With SevenNet-0 (machine-learned potential), we obtain for Pb3Cd2Se5 (R-3m) (+2% [11-20] uniaxial strain) an E_strained − E_unstrained of 1.315 meV/atom and a σ (uniaxial, tension positive) of 0.767 GPa. Calculations on Sc2TiCu (P4/mmm) (under uniaxial strain of -1.5% in the [001] direction, other dimensions fixed) with PET-MAD-S 1.6 (machine-learned potential) yield an E_strained − E_unstrained of 1.418 meV/atom and a σ (uniaxial, tension positive) of -1.591 GPa.